First-principles data

Compound & Symmetry & Case & Functional & Remark & Result \\
\hline
(001)-oriented monoclinic HfO$_2$ after surface hydroxylation (7.6 × 10¹⁴ OH/cm² in bridging sites) & - & surface Hf atom (bonded to 6 O, and to O of the adsorbate; 1.1 Å below the adsorbate-free surface's top heavy atom) beside the adsorbed product of the step O-H* + Ti(OiPr)4 → O-Ti(OiPr)3* + iPrOH, adsorption density 0.95 nm⁻² & HSE06 ΔSCF on r2SCAN+rVV10 geometries & its lab check passed, but had no case like this; its calibration, in a metal, may not carry over; the product may have lower forms; less sure for a transition metal in a compound & Hf 4f7/2 core ionization energy (relative to the vacuum level of the surface with no adsorbate, calibrated using one experimental peak) 21.26 eV \\
step SiF$_2$CH$_3$* → CH$_3$* + SiF$_2$* on the tetragonal polymorph of MoSi$_2$, (110) facet, Mo/Si-terminated & - & - & harmonic transition-state theory on optB88-vdW//rev-vdW-DF2 & the same calculation in rev-vdW-DF2 missed its lab check on barriers & 200 °C forward rate constant, log10(k/s⁻¹) 2.0; 300 °C forward rate constant, log10(k/s⁻¹) 3.8; 400 °C forward rate constant, log10(k/s⁻¹) 5.0; log₁₀(k_−1/s⁻¹), reverse step, per site with θ = 1 for each reacting adsorbate, T = 300 °C 8.6 \\
OH adsorbed on Rh(111) precovered with 1.9 (Cp) per nm² & - & 1.57 nm² cell & rev-vdW-DF2 & this method missed its lab check on clean surfaces; the clean surface's cell may differ in width & shift in adsorption energy vs. the clean surface (positive if weaker) 0.00 eV \\
adsorbate-free Ir(111) surface & - & ordered monolayer of the alkyne C8H6 (R-C≡CH → RCC* + ½ H2, R = phenyl), Γ = 5.24 molecules nm⁻², 2/cell & optB88-vdW on rev-vdW-DF2 geometries & not checked against measurements; a thicker slab probably binds a little more strongly & per-molecule reaction energy ΔE$_r$ (from the uncoated surface and gaseous reactant, ΔE$_r$ < 0 favorable) -1.76 eV \\
lone Mn adatom at a square-microfaceted A step on Hf(0001) & - & - & PBEsol & the same calculation in r2SCAN+rVV10 missed its lab check on metal adatoms; functionals disagree on its spin & ΔE$_{ads}$ at the bottom of the step, from the free atom (negative for exothermic adsorption) -4.185 eV \\
the reaction PtO(acac)* → PtO* + acac* on Pt(111) & - & acac: acetylacetonate & r2SCAN+rVV10//rev-vdW-DF2 & the same calculation in rev-vdW-DF2 missed its lab check; may include the slab's own magnetism & forward activation barrier from the adsorbed reactant 1.27 eV \\
bare Cu(100) slab & - & C atom (in C6H18N3Ti; bonded to 3 H and N; one of 6 alike) of the adsorbed product of the step Ti(NMe2)4 → Ti(NMe2)3* + NMe2*, adsorption density 0.99 nm⁻² & r2SCAN on r2SCAN+rVV10 geometries & the product may have lower forms; the hole is probably overscreened in this small cell; a charge-transfer final state, so the main line may lie higher & Bader charge of C with the core hole (hole charge included) -0.75 e; change in adsorbate Bader electron population from the ground state to the core-hole state (overestimates electron transfer) 0.69 \\
one O atom on free-standing graphene with a trivacancy & - & position: landing site & rev-vdW-DF2 on r2SCAN+rVV10 geometries & bonds of the sheet break open; an electronic state is unsure; the spin state depends on the k-mesh & total spin magnetic moment 1.99 Bohr magnetons \\
gaseous Ce2(OtBu)8 & - & from the crystalline phase in P21/c with Z$_{prim}$ = 2 & rev-vdW-DF2 & - & dipole moment 0.25 D; lowest ω$_{harm}$ 14 1/cm; d$_{avg}$(Ce–O) 2.221 angstrom; mean bridged Ce–Ce separation 3.832 angstrom \\
Al3 Zr1 & Pm$\bar{3}$m & complex of an Al monovacancy and C at an interstitial site & r2SCAN & - & relaxation volume V$_{rel}$ calculated with a supercell of 216 lattice sites 6.4 Å^3; minimum interatomic distance between the defect atom and Al 1.97 angstrom; separation between the C defect and the vacancy center 2.11 angstrom; net atomic charge of the C defect atom from Bader analysis -2.87 e \\
Al(CH$_2$CHCH$_2$)(CH$_3$)$_2$* dissociation to Al(CH$_3$)$_2$* + CH$_2$CHCH$_2$* on NiAl(100)-Al & - & - & optB88-vdW//rev-vdW-DF2 & the same calculation in rev-vdW-DF2 missed its lab check; no saddle was found on the path; further bonds break past the saddle & maximum energy along the proposed reaction path, relative to the adsorbed reactant 0.16 eV; E$_{max}$ of the proposed path vs. gas-phase reactant -2.59 eV \\
β-Ga$_2$O$_3$ & C2/m & C at an interstitial site & DD-RSH-CAM & a lower state may be missing; a charge may not be stable; this method missed its lab check on levels & ZPL position for hole capture by a center of charge -1 4.80 eV; Franck–Condon relaxation energy on hole trapping by the -1 charge state 1.92 eV; avg. phonon energy (h⁺ capture at q = -1) 78 meV; crossing-point barrier for nonradiative multiphonon hole capture by the center in charge state -1 1.08 eV; PL peak position for radiative hole capture by the -1 charge state 2.88 eV; 300 K emission peak width (FWHM) for capture of a VBM hole by the -1 charge state 0.96 eV \\
atomic hydrogen adsorbed on the Si-terminated (10$\bar{1}$2) surface of TaSi$_2$ with 9.2 preadsorbed chlorine atoms per nm² & - & A = 1.53 nm² & rev-vdW-DF2 & the surface itself rearranges; the layer has a lower arrangement that the search missed; may include a further rebuilding of the surface; the layer is metastable & Bader net charge Q$_{ads}$ -0.58 e; ΔΦ (after minus before adsorption) 0.00 eV; highest-frequency harmonic mode of the adsorbate 1592 1/cm \\
α-PdCl2(110) & - & reaction Pd* + 2 Cl* + H(Me2amd)(g) → Pd vacancy + PdCl(Me2amd)(g) + HCl(g) (Me2amd = N,N'-dimethylacetamidinate) at a top Pd atom (originally bonded to 4 Cl), 1.55 nm² cell & HSE06-D3(BJ)//r2SCAN+rVV10 & r2SCAN+rVV10 missed its lab check on which materials etch & overall ΔE per removed atom 4.95 eV \\
W atom inserted into amorphous Ni$_{55}$W$_{45}$ & - & relaxed from the largest voids, site-averaged & r2SCAN & not checked against measurements; a learned potential made the glass & E$_{sol}$ vs. bulk W 1.15 eV; E$_{sol}$(TS) of the lowest-barrier hop, ref. bulk W 3.17 eV \\
surface dissociation step SiH$_3$F* + * → SiH$_3$* + F* on Si/Ti-terminated Ti$_5$Si$_3$(0001) & - & - & harmonic transition-state theory on r2SCAN+rVV10//rev-vdW-DF2 & the same calculation in rev-vdW-DF2 missed its lab check on barriers; run without spin, with rev-vdW-DF2's change with spin added; the program warned about an electronic state; it probably has a faster way to split & 200 °C forward rate constant, log10(k/s⁻¹) 9.0; 300 °C forward rate constant, log10(k/s⁻¹) 9.7; 400 °C forward rate constant, log10(k/s⁻¹) 10.3; log₁₀(k_−1/s⁻¹), reverse step, per site with θ = 1 for each reacting adsorbate, T = 300 °C 0.1; log₁₀ of the surface reaction probability per collision from the gas phase at 300 °C 0.0 \\
amorphous form of InGaZnO$_4$ & - & O atom (of a hydroxyl; neighbours In at 2.05 Å (which has 6 O), In at 2.12 Å (6 O); H at 0.978 Å; 0.98 Å from the defect) at interstitial H (charge +1; as a hydroxyl; nearest metals Ga at 2.3 Å, In at 2.5 Å, Zn at 2.5 Å, In at 2.8 Å and In at 3.4 Å), 1 eV broadening applied, energy calibrant: measured ZnO peak & r2SCAN with half a core hole & such values missed their lab check; a learned potential made the glass; includes a lasting rearrangement of the glass & E$_{onset}$ (O K-edge, σ = 0.25 Mb) 533.45 eV; O K-edge XAS intensity-weighted average energy (IWAE, 528–548 eV) 540.24 eV; O K-edge XANES peak energy (peak 1 of 2) 535.3 eV; hν at the 2nd of 2 O K-edge absorption maxima 540.2 eV \\
Si-N bond breaking by H2O (H$_3$PO$_4$-assisted, aqueous, Si3N4 cluster model Si(NH$_2$)$_3$-NHSiH$_3$) & - & 3 additional explicit water molecules, 1 M etchant, associative mechanism & ωB97M-V/C-PCM//B3LYP-D4 & this method missed its lab check; probably overstates the barrier, as another protonated group would leave first; a lower path may exist; ωB97M-V's Si-N barriers are far below those from measured etch rates & Gibbs free energy barrier at 25 °C (largest rise from the reactants or any preceding minimum) 38.3 kJ mol⁻¹; log10 of the reaction rate per bond in 1/s from the Eyring equation at 25 °C with 1 M etchant 6.1 \\
amorphous In-Ga oxide (In:Ga = 1:1) & - & O atom (neighbours Ga at 1.88 Å (which has 4 O), In at 2.08 Å (4 O), In at 2.13 Å (4 O); 2.35 Å from the defect) at an O vacancy (charge 0; the missing O was bonded to 3 In and 1 Ga; nearest metals In at 1.6 Å, In at 2.0 Å, Ga at 2.4 Å, In at 2.4 Å and In at 3.7 Å) & LAK with a full core hole on r2SCAN geometries & such values missed their lab check; a learned potential made the glass & ΔE$_{onset}$ (O K-edge XAS, relative to the same atom without the defect) -0.17 eV; O K-edge XAS centroid shift vs. the same atom in the defect-free structure -0.24 eV \\
diamond cubic Si & - & complex of substitutional Se and substitutional Ga, defect charge 0, electron spin 1/2, point symmetry close to C_3v & HSE06 & probably depends on the cell's size & total gallium spin population 0.03 electrons; total selenium spin population 0.04 electrons; total silicon spin population 0.94 electrons \\
slab model of the tetragonal ZrO$_2$ (101) surface (P42/nmc, free-standing, 6 cation layers) & - & 3.6 × 3.6 × 5.2 Å cell setting, bare surfaces, 2 Zr replaced by In in the topmost cation layer and 1 O removed from the slab per 45 Å² cell & r2SCAN+rVV10 & not checked against measurements & solution energy per indium atom from bixbyite In$_2$O$_3$, releasing monoclinic ZrO$_2$ 0.139 eV per In; E$_{vac}$ offset change vs. undoped film (dopant-side face − far face) -0.09 eV \\
the reaction CH2CHCH2* → CH2CCH2* + H* on Si-terminated NiSi2(111) precovered with 2.6 Si per nm² & - & 1.15 nm² cell & rev-vdW-DF2 & not checked against measurements; the surface itself rearranges & ΔE of reaction with adsorbates at infinite separation 0.00 eV \\
bixbyite In2O3 & Ia-3 & B on O's site, charge +5, B relaxed off the site, like an interstitial beside a vacancy & HSE06 & - & B–O distance (4th nearest O among the neighbors of B and of its original site) 1.50 angstrom; B–O stretching force constant for the 4th nearest O among the neighbors of B and of its initial site 8.7 eV/Å²; boron–indium separation (2 closest In atoms neighbouring B or its initial position) 2.69 angstrom; B–In bond-stretching force constant k (2 closest In among the neighbours of B and of its original site) 5.0 eV/Å²; B–In distance for the 3rd nearest In atom among the neighbors of B and of its initial site 2.73 angstrom; stretching constant k(B–In) for the 3rd nearest In among atoms neighboring B or its starting site 4.6 eV/Å² \\
Hf1 O4 Si1 & I4$_1$/amd & Ni dopant on a Hf site, charge -1, spin 3/2, about Cs symmetry, nucleus: O with 1 Si at 1.62 Å, 1 Ni at 1.99 Å and 1 Hf at 2.20 Å, 1.99 Å from the atom with the most spin & DD-PBE0 on HSE06 geometries & - & ¹⁷O A$_{iso}$ -26.1 MHz; ¹⁷O anisotropic HFCC A$_{aniso}$ (A∥ = A$_{iso}$ + 2A_aniso) -5.07 MHz; ¹⁷O C$_Q$ 3.90 MHz; Voronoi atomic spin population ρ 0.075 electrons \\